[GFN1-xTB (tight binding)] tetragonal GeSi5N8 (I-4), +1.6% (001) biaxial strain: strain energy per atom = 5.015 meV atom⁻¹, average in-plane stress (σ_xx + σ_yy)/2 (tensile > 0) = 4.701 GPa
[SevenNet-0 (machine-learned potential)] rock-salt terbium monoarsenide, -1.5% (001) biaxial strain: strain energy per atom = 6.010 meV atom⁻¹, average in-plane stress (σ_xx + σ_yy)/2 (tensile > 0) = -2.673 GPa
[LDA] rhombohedral Mg2SnGeO6 (R3): V/N = 10.2 Å³/atom
[GGA-PBEsol] HfW2VSi4 (Pm): E_form = -0.32 eV per atom
[MACE-MPA-0 (machine-learned potential)] rhombohedral AgNbS3 (R3), R3-type order, 50% pairs of dissimilar atoms: max. Γ phonon freq. (computed cell) = 396.2 cm⁻¹, ΔE vs. R3c order = -50.68 meV atom⁻¹
[SevenNet-0 (machine-learned potential)] zinc-blende SiGe (F-43m), +1.5% (001) biaxial strain: V/N = 22.2 Å³/atom
[GGA-PBEsol] orthorhombic GaAlNP (Pmc21), +1.5% (001) biaxial strain: longest Al–X distance (X = first-shell neighbor) = 1.907 angstrom, ε_⊥ (normal to the (001) plane) = -0.737 %
[GGA-PBEsol] monoclinic Ca2VN3 (C2/c), pressurized to 4 GPa: static ε_r = 16.4